PBEsol run on copper (Fm-3m), Ag impurity on the (111) surface, unreconstructed, with the A step (close-packed, with a square microfacet), on the vicinal (557) surface with terraces 12.4 Å wide, one Ag per 7.6 Å of step, with Ag as an adatom on the terrace, in an fcc hollow (remark: converged only to about 0.04 eV) finished: work function minus that of the bare surface = -0.36 eV
PBEsol run on nickel (Fm-3m), Cd impurity on the (111) surface, unreconstructed, with the A step (close-packed, with a square microfacet), on the vicinal (557) surface with terraces 12.0 Å wide, one Cd per 7.3 Å of step, with Cd in place of a top-layer Ni atom at the step's foot (remark: converged only to about 0.04 eV) finished: work function minus that of the bare surface = -0.01 eV
PBEsol run on palladium (Fm-3m), In impurity on the (111) surface, unreconstructed, with the A step (close-packed, with a square microfacet), on the vicinal (557) surface with terraces 13.4 Å wide, one In per 8.2 Å of step, with In attached to the step as an adatom (remark: converged only to about 0.04 eV) finished: work function minus that of the bare surface = -0.19 eV
PBEsol run on ruthenium metal (P63/mmc), Mo impurity on the (0001) surface, unreconstructed, with the B step (close-packed, with a triangular microfacet), on the vicinal (01-19) surface with terraces 10.5 Å wide on average, between A and B steps in turn, one Mo per 8.1 Å of step, with Mo in place of a top-layer Ru atom at the step's foot (remark: converged only to about 0.04 eV) finished: work function minus that of the bare surface = -0.01 eV
PBEsol run on molybdenum (Im-3m), W impurity on the (110) surface, unreconstructed, with the step along [1-11], on the vicinal (5 4 -1) surface with terraces 11.5 Å wide, one W per 8.1 Å of step, with W in place of a step-edge Mo atom (remark: converged only to about 0.04 eV) finished: work function minus that of the bare surface = 0.04 eV